At the r2SCAN+D3(BJ) level, rhombohedral indium sesquioxide ([11̄00], [0001] shear strain component = +4.5%) shows a conduction-band effective mass of 0.19 m_0. Measurements on unstrained In2O3 (Ia-3) find an electron mass of 0.3 m_e (density-of-states).